Simulation summary

Compound & Space group & System & Theory & Remark & Result \\
\hline
tetragonal Na$_{2}$Al$_{2}$SiGe & P4mm & neutral vacant aluminum site, vs. pure elements, 24 atoms/cell & DFT (LDA) & doubtful: it includes the strain energy of another functional's geometry & defect formation energy 1.53 eV \\
tetragonal CoCuAl$_{2}$ & P4/mmm & (1 1 0) face, film thickness 10.2 Å & vdW-DF-cx & doubtful: it includes the strain energy of another functional's geometry & E$_{surf}$ 1.91 J/m² \\
orthorhombic CoNiB$_{2}$ & Pmc2$_{1}$ & (0 1 0) face, film thickness 7.8 Å & DFT (PBE) & - & avg. NN distance r$_{NN}$ 1.905 angstrom; film thickness (nucleus to nucleus) 6.574 angstrom; shortest interatomic contact 1.665 angstrom \\
CsTiI3 & Pm-3m & - & RPBE & - & net spin moment 0.40 Bohr magnetons per atom \\